Calculations on Al on Ga's site next to interstitial F in wurtzite GaN (P63mc) (charge -1, atom: N with 3 Ga at 1.91 to 2.01 Å, 1 Al at 1.96 Å and 1 F at 2.36 Å, 2.0 Å from the defect) with PBEsol ΔSCF on r²SCAN geometries (remark: such values missed their lab check) yield a ΔEB(N 1s) relative to the perfect crystal of -0.87 eV. Calculations on the reaction AsH3(g) → AsH2* + H* (dissociative adsorption) at the two atoms of one dimer (bare Si and bare Si) on clean 2×1-reconstructed Si(001) surface with one As atom at the nearest like surface site to which the reaction site is not bonded (2.36 nm² surface cell) with RPBE//r²SCAN+rVV10 (remark: not checked against measurements; the adsorbed state is at another site) yield an E_ads before reaction (negative = bound) of -0.45 eV. Calculations on the gas-phase dissociation GeH2(NMe2)2 → GeH2(NMe2) + NMe2 with PBE0-D3(BJ)//ωB97X-D3(BJ) (remark: not checked against measurements) yield a bond dissociation energy D_0 of 2.82 eV. With r²SCAN+rVV10, we obtain for RuO4 adsorbed on a full inhibitor layer of butanal (bound by butanal → C4H7O* + ½ H2; 3.8 per nm²) on clean Ru(0001) surface (1.57 nm² supercell) (remark: it binds more strongly between the inhibitors; the adsorbed precursor is ionized, so this holds only at about one per cell) a minimum interatomic distance between O of the adsorbed molecule and H of the inhibitor layer of 2.32 Å, a z-position of the precursor Ru relative to the top heavy atom of the undisturbed layer of 0.8 Å and a net Bader charge of the adsorbed molecule of -0.55 e. Calculations on V_O+SH near the interface of amorphous HfO₂ on amorphous In₂O₃ (0.6 Å from interface 1 on the amorphous In₂O₃ side) with DFT-r2SCAN (remark: one site in one model; the passivant doesn't stay bonded at the defect; this method missed its lab check) yield an O-H bond distance, charge state +3 of 0.973 Å, a harmonic O-H stretch wavenumber, charge state +3 of 3630 cm^-1, a fundamental O-H stretch frequency (anharmonic), charge state +3 of 3446 cm^-1, a harmonic ν̃(O–D) for defect charge +3 of 2642 cm^-1 and an anharmonic O-D LVM wavenumber, q = +3 of 2545 cm^-1. Calculations on the gas-phase ion-pair formation e⁻ + Se(iPr)Cl → Se(iPr)⁺ + Cl⁻ + e⁻ with CCSD(T)//ωB97X-D3(BJ) (remark: not checked against measurements) yield a 0 K thermochemical limit for the reaction of 7.70 eV. With LAK + Boltzmann transport with a constant mean free path, we obtain for Pt3Sb (I4/mmm) (r2SCAN structure) (remark: not checked against measurements) a transverse orbital magnetoresistance Δρ/ρ at Bλ = 100 T nm (averaged over three axes) of 0.99 %, a transverse orbital magnetoresistance Δρ/ρ at Bλ = 1000 T nm (averaged over three axes) of 48 %, a longitudinal Lorentz-force magnetoresistance Δρ/ρ0 (three-axis mean, B × mean free path = 100 T nm) of 0.20 % and a longitudinal Lorentz-force magnetoresistance Δρ/ρ0 (three-axis mean, B × mean free path = 1000 T nm) of 5.0 %. With B2GP-PLYP-D3(BJ)//ωB97X-D3(BJ), we obtain for the gas-phase dissociative ionization e⁻ + W(CO)2(PH3) → W(CO)2⁺ + PH3 + 2 e⁻ (remark: not checked against measurements; a ground state's spin is unsure) a 0 K thermochemical limit for the reaction of 9.80 eV. Calculations on the reaction 2 Zn(C2H5)2(g) + MoO2F2(g) → Mo(s) + 2 Zn(C2H5)F(g) + C2H4(g) + 2 CO(g) + 3 H2(g) with ωB97M(2) with measured sublimation enthalpies (remark: the same calculation in ωB97M-V missed its lab check) yield a ΔH(298 K) of reaction of 2.47 eV. With DFT-r2SCAN, we obtain for an O atom (of a hydroxyl; neighbours In at 2.12 Å (which has 6 O), In at 2.20 Å (5 O); H at 0.968 Å; 0.97 Å from the defect) at an O vacancy holding two H (charge +2; as one H on metal and a hydroxyl; the missing O was bonded to 3 In; nearest metals In at 1.8 Å, In at 2.3 Å, In at 2.3 Å, In at 3.2 Å and In at 3.6 Å) in amorphous phase of In-Ga-Zn-O with 10:1:1 cation stoichiometry (remark: not checked against measurements; a learned potential made the glass; without the cell's charged background, about 0.2 eV higher per unit of positive charge; with the core hole its sign may differ) an initial-state O 1s core-level binding energy shift relative to the O average in the defect-free film of 0.74 eV and an O 1s binding energy shift without final-state effects, relative to the same atom in the absence of the defect of 1.20 eV. With transition-state theory on r²SCAN+rVV10, we obtain for the reaction O-H* + MoOF4 → O-MoOF3* + HF at a full inhibitor layer of (dimethylamino)trimethylsilane (bound by SiMe3(NMe2) + H* → SiC3H9* + C2H7N; 2.7 per nm²), less one molecule per cell, on a-Al₂O₃ with a surface OH coverage of 7.2 per nm² (lateral cell area 1.11 nm², under 10 Pa of gas) (remark: not checked against measurements; one patch of a glass that a learned potential made; the slab has a lower form; with estimated vibrations) a log10 k in s⁻¹ for the product desorption step at 400 °C of 6.9 and a base-10 logarithm of the reactive sticking coefficient, 400 °C of 0.0. With r²SCAN+rVV10, we obtain for initially bare TiN(100), after adsorbing 16.8 Br per nm² (0.71 nm² cell) (remark: a rebuilt layer, which a real surface needn't reach; from a provisional projection; the slab may be too thin) an average ICOHP of the intact Ti–N back bonds before surface modification (lifted surface Ti bonded to 4 added Br) of -3.40 eV and a mean post-modification ICOHP of the unbroken back bonds to nitrogen for a lifted surface titanium atom bonded to 4 of the added bromine atoms of -5.64 eV. Calculations on a complex of a vacant O site and substitutional Ge on the Si site in alpha-quartz silicon(IV) oxide (No. 154) (charge +1, spin 1/2, about C1 symmetry, nucleus: O with 1 Si at 1.61 Å and 1 Ge at 1.75 Å, 1.75 Å from the atom with the most spin, the 2nd highest in isotropic coupling's size of 3 such) with DFT-HSE06 (remark: this charge is never the stable one) yield a PAW-sphere p spin population of the atom of 0.055 electrons. With r²SCAN+rVV10, we obtain for wurtzite Al₀.₈₃Sc₀.₁₇N doped with 16.7% Gd on the cation sites (0 GPa, Al₃₂Sc₈Gd₈N₄₈ quasirandom supercell, single configuration, one polar domain) (remark: this method missed its lab check) a piezoelectric charge constant d33 of 15.7 pm/V, a piezoelectric charge constant d31 of -6.4 pm/V, a piezoelectric charge constant d15 of -4.3 pm/V and an effective piezoelectric coefficient d33,f of a clamped film along c of 8.91 pm/V. With rev-vdW-DF2, we obtain for CH₃N(C)CH₂* → CH₃N(C)CH* + H* on Rh(111) a stretched C-H bond length in the TS geometry (bond breaking) of 1.56 Å, a modulus of the imaginary harmonic frequency of the transition structure on a rigid slab of 798 cm^-1, a total net Bader charge of the adsorbed species in the TS geometry of -0.28 e and a zero-point energy contribution to the forward activation barrier of -0.17 eV. With ωB97X-D3(BJ), we obtain for gaseous Ru(C4H6)(CO)⁻ (doublet, anion of: (butadiene)(carbonyl)ruthenium) a zero-point energy of 2.559 eV. Calculations on the second transition state in the aqueous cleavage of the Si-H bond of Si(BH3⁻)(SiH3)(OH)-H (a cluster model of silicon with boron) by HF (3 further explicit waters, etchant at 1 mol/L, associative path; at this point: Si-H breaks and 3 H transfers) with ωB97M-V/SMD//B3LYP-D4 yield a WBI(Si–H_leaving) of 0.57, a q_IAO(central Si) of 0.98 e and an IAO partial charge of the leaving hydrogen atom of -0.33 e. Calculations on an O atom (bonded to 2 In and 2 Zn at 2.02 to 2.29 Å) in amorphous In-Ga-Zn oxide (In:Ga:Zn = 1:1:2) (defect-free, quenched sample 3) with LAK on r²SCAN geometries (remark: such values missed their lab check; a learned potential made the glass) yield a ¹⁷O QCC (C_Q) of 2.71 MHz. With harmonic transition-state theory on rev-vdW-DF2, we obtain for the dissociation of adsorbed 1,3-cyclohexadiene into adsorbed cyclo[CCHCH₂CH₂CHCH] and adsorbed H on Co(0001) (chd: 1,3-cyclohexadiene) (remark: this method missed its lab check on barriers) a log10 of the forward rate coefficient in s⁻¹ at 200 °C of 7.7, a log10 of the forward rate coefficient in s⁻¹ at 300 °C of 8.7, a log10 of the forward rate coefficient in s⁻¹ at 400 °C of 9.4, a log10 of the reverse rate constant in s⁻¹ at 300 °C, per site at unit coverages of 9.5 and a log10 of the fraction of gas-phase collisions with the surface that lead to reaction at 300 °C of 0.0. Calculations on wurtzite-structure Al₀.₆₇Sc₀.₃₃N with 6.25% cation-site occupancy by germanium and 2.08% charge-compensating metal-site vacancies (fully relaxed, single Al₂₈Sc₁₆Ge₃N₄₈ SQS) with DFT-HSE06 (remark: not checked against measurements) yield a unit-cell edge length a of 3.270 Å and a unit-cell dimension along the c axis of 5.003 Å. With TASK on r²SCAN geometries, we obtain for crystalline InGaZnO₄ (R3m) at a substitutional Zr doping level of 1.4×10²¹/cm³ (In-site fraction 11.1%) (crystalline, separate Ga and Zn layers, periodic dopants (q = 0), undoped r2SCAN cell, w/o SOC) (remark: not checked against measurements) an impurity scattering potential for electrons (rms matrix element times cell volume) at q = 0.73 Å⁻¹ and 1.51 eV from the conduction band edge of 41 eV Å³. With DFT-r2SCAN, we obtain for an O atom (bonded to 2 In and 2 Zn; 3.09 Å from the defect) at an O vacancy (charge +2; the missing O was bonded to 3 In and 2 Zn; nearest metals In at 2.5 Å, In at 2.5 Å, Zn at 2.5 Å, In at 2.6 Å and Zn at 2.7 Å) in amorphous In-Zn-O with In:Zn = 1:5 (remark: not checked against measurements; a learned potential made the glass; without the cell's charged background, about 0.2 eV higher per unit of positive charge; with the core hole its sign may differ) an initial-state O 1s core-level binding energy shift relative to the O average in the defect-free film of 0.53 eV and an O 1s binding energy shift without final-state effects, relative to the same atom in the absence of the defect of 0.40 eV. Calculations on solid Ru(C11H19Si)2 (C11H19Si has SMILES CC(C)(C)[Si](C)(C)[c-]1cccc1) (molecular crystal, space group Pbcn, 4 formula units per primitive cell, hypothetical packing copied from the Fe analogue) with rev-vdW-DF2 yield an average Ru-C bond distance of 2.179 Å, a shortest intermolecular carbon–carbon contact distance of 3.04 Å, a shortest intermolecular hydrogen–hydrogen contact distance of 2.10 Å and a smallest intermolecular C–H separation of 2.80 Å. Calculations on an inhibitor layer of pyridine (bound by pyridine → pyridine*) on a-HfO₂ with a surface OH coverage of 6.7 per nm² (1.19 nm² supercell) with rev-vdW-DF2//r²SCAN+rVV10 (remark: r2SCAN+rVV10 missed its lab check on layers' densities and losses; one patch of a glass that a learned potential made; this layer may not form) yield a reaction energy per molecule for raising the grafting density from 0 to 0.8 nm⁻² of -1.19 eV.